1. MoSi2 (C11b structure) with Si replaced by Al at the (112)[1-10] STGB, areal solute density 1.22 atoms/nm²: DFT (PBEsol) (remark: not checked against measurements) lowest segregation energy relative to the same kind of site in bulk MoSi2 (negative if bound) -0.10 eV